DFT results

Task: estimate the PBEsol, with HSE06's band energies result for Ag2SiSe3 (Cc).
Answer: share of electron resistivity from LA and TA phonon scattering (nearest 5%) 5 %, momentum relaxation time τm of electrons 45 fs, best-axis electron mobility from a full-matrix-element calculation 390 cm²/(V s), magnitude of the thermoelectric power α for electron doping of 10¹⁸ cm⁻³ within that model 290 μV/K, electron density-of-states effective mass (HSE06) 0.23 m0 and weighted electron mobility μ(m*_DOS/me)^(3/2) 37 cm²/(V s)